Calculated properties

Calculations on tetragonal Mg4PtCu3 in P4/mmm with DFT-HSE06 yield a density of states within about 0.2 eV of the Fermi level of 0.249 states/eV per atom.
With DFT (LDA), we obtain for rhombohedral RbPrS2 in R-3m a density of states within about 0.2 eV of the Fermi level of 2.851 states/eV per atom, a mean Fermi velocity of 0.324 10⁵ m/s, a spin polarisation near the Fermi level of 100 % and a largest spin moment on one atom of 2.002 μB.